Calculated properties

tetragonal Al4PAs2Sb (space group P-42m), neutral vacant arsenic site (Va(As)), vs. pure elements, 64 atoms/cell / r2SCAN meta-GGA / formation energy 3.8 eV
cubic zirconium(III) nitride, neutral vacant nitrogen site (Va(N)), 32-atom cell, N-rich growth conditions / DFT (PBEsol) (remark: doubtful) / formation energy 3.5 eV
CuPt-ordered InGaSb2 (space group R3m), neutral Sb vacancy (next to 1 Ga and 3 In), 28-atom cell, from the pure elements / DFT (PBEsol) / formation energy 1.8 eV
monoclinic Al5GaP2Sb4 (space group Cm), neutral gallium self-interstitial (Ga(i)), vs. pure elements, 36 atoms/cell / r2SCAN meta-GGA (remark: doubtful: it includes the strain energy of another functional's geometry) / formation energy 2.0 eV
orthorhombic GeSi3O8 (space group Pmmm), neutral oxygen self-interstitial (O(i)), vs. pure elements, 36 atoms/cell / DFT (PBEsol) / formation energy 4.3 eV
2H-tantalum disulphide (space group P63/mmc), neutral vacant sulfur site (Va(S)), 24-atom cell, S-rich growth conditions / PBE+D3(BJ) / formation energy 2.9 eV
Ti2GeSi3 (space group C2), neutral Si vacancy (next to 2 Ge, 3 Si and 5 Ti), 36-atom cell, from the pure elements / PET-OMAD-S (machine-learned potential) / formation energy 2.2 eV
monoclinic GaB6As (space group C2), neutral oxygen at an interstitial site (O(i)), vs. pure elements, 32 atoms/cell / DFT (PBEsol) (remark: doubtful: it includes the strain energy of another functional's geometry) / formation energy -1.3 eV
monoclinic AlGa3O6 (space group Cm), neutral vacant oxygen site (Va(O)) (site 5 of 6), vs. pure elements, 30 atoms/cell / DFT (PBE) (remark: doubtful: it includes the strain energy of another functional's geometry) / formation energy 4.3 eV
rhombohedral SnZnPAs (space group R3m), neutral zinc on the tin site (Zn(Sn)), vs. pure elements, 28 atoms/cell / SevenNet-l3i5 (machine-learned potential) / formation energy 0.0 eV
4H-zinc monosulfide, neutral vacant sulfur site (Va(S)) (site 2 of 2), 32-atom cell, Zn-rich growth conditions / SevenNet-l3i5 (machine-learned potential) / formation energy 2.2 eV
orthorhombic InBF4 (indium(I) tetrafluoroborate) (space group Pnma), neutral vacant fluorine site (Va(F)) (site 1 of 3), vs. pure elements, 24 atoms/cell / WC / formation energy 6.2 eV
trigonal GST147, neutral tellurium self-interstitial (Te(i)), vs. pure elements, 36 atoms/cell / MACE-MPA-0 (machine-learned potential) / formation energy 1.3 eV
tetragonal ZrTiN2 (space group P4/mmm), neutral oxygen at an interstitial site (O(i)), vs. pure elements, 32 atoms/cell / MACE-MPA-0 (machine-learned potential) / formation energy -0.5 eV
trigonal Sn2GeSi (space group P3m1), neutral germanium self-interstitial (Ge(i)), vs. pure elements, 32 atoms/cell / DFT-LDA (remark: doubtful) / formation energy 1.5 eV
monoclinic NbTaHf2C4 (space group C2/m), neutral vacant carbon site (Va(C)) (site 4 of 4), vs. pure elements, 32 atoms/cell / DFT (PBEsol) (remark: doubtful: it includes the strain energy of another functional's geometry) / formation energy 1.3 eV
hexagonal SnC (tin monocarbide) (space group P63mc), neutral copper at an interstitial site (Cu(i)), 32-atom cell, C-rich growth conditions / DFT (PBEsol) (remark: doubtful: it includes the strain energy of another functional's geometry) / formation energy 3.3 eV
orthorhombic MoW3Se8 (space group Pmm2), neutral vacant tungsten site (Va(W)) (site 1 of 3), vs. pure elements, 24 atoms/cell / PBE+D3(BJ) / formation energy 4.9 eV
TaMoS3Se (space group P3m1), neutral Mo vacancy, 24-atom cell, from the pure elements / SevenNet-0 (machine-learned potential) (remark: doubtful: it includes the strain energy of another functional's geometry) / formation energy 5.4 eV
monoclinic AlGa4As5 (space group Cm), neutral vacant arsenic site (Va(As)) (site 1 of 5), vs. pure elements, 30 atoms/cell / SevenNet-l3i5 (machine-learned potential) / formation energy 2.9 eV
InSnPBr (space group R3m), neutral P vacancy, 28-atom cell, from the pure elements / DFT-LDA (remark: doubtful: it includes the strain energy of another functional's geometry) / formation energy 0.6 eV
CdHgTe2 (space group Cm), neutral Te vacancy (site 5 of 6), 36-atom cell, from the pure elements / MACE-MPA-0+D3(BJ) (machine-learned potential) / formation energy 1.5 eV
monoclinic Ga5P2As3 (space group Cm), neutral vacant arsenic site (Va(As)) (site 1 of 2), vs. pure elements, 30 atoms/cell / r2SCAN meta-GGA / formation energy 3.8 eV
hexagonal Ga2FeHf6 (space group P-62m), neutral gallium on the hafnium site (Ga(Hf)) (13-fold site), vs. pure elements, 27 atoms/cell / MACE-MPA-0 (machine-learned potential) / formation energy 0.6 eV
tetragonal NiMgH2 (space group P4/mmm), neutral vacant magnesium site (Va(Mg)), +1% biaxial strain in the (001) plane of the ordered structure, 32-atom supercell, referenced to the pure elements / vdW-DF-cx (remark: doubtful: it includes the strain energy of another functional's geometry) / formation energy 1.4 eV
orthorhombic SrLaGaO4 (strontium lanthanum gallate) (space group Imm2), neutral gallium on the strontium site (Ga(Sr)), (100) biaxial strain ε = -1.5%, 35-atom cell, relative to the pure elements / WC (remark: doubtful: it includes the strain energy of another functional's geometry) / formation energy 5.2 eV
Ru2Co3Si5 (space group P4/mmm), neutral Co-on-Si antisite (site 3 of 3), 40-atom cell, from the pure elements / r2SCAN meta-GGA (remark: doubtful: it includes the strain energy of another functional's geometry) / formation energy -0.4 eV
four-layer hexagonal barium ruthenium trioxide, neutral vacant ruthenium site (Va(Ru)), vs. pure elements, 40 atoms/cell / PET-OMat-S (machine-learned potential) / formation energy 1.2 eV
trigonal SnSi5Ge6 (space group P3m1), neutral vacant germanium site (Va(Ge)) (site 2 of 6), vs. pure elements, 48 atoms/cell / PET-OMat-S (machine-learned potential) (remark: doubtful: a label or description may not fit the structure that was computed) / formation energy 1.0 eV
monoclinic Ta2O5 (ditantalum pentoxide) (space group Cm), neutral tantalum self-interstitial (Ta(i)), 42-atom cell, Ta-rich growth conditions / PET-MAD-S 1.6 (machine-learned potential) / formation energy 2.4 eV
hexagonal Ge3C (space group P63mc), neutral vacant germanium site (Va(Ge)) (next to 1 C), 32-atom cell, Ge-rich growth conditions / MACE-MPA-0 (machine-learned potential) / formation energy 0.3 eV
Zr2TiSe6, neutral Zr vacancy in a sheet, 36-atom cell, from the pure elements / r2SCAN meta-GGA (remark: doubtful: it includes the strain energy of another functional's geometry) / formation energy 7.8 eV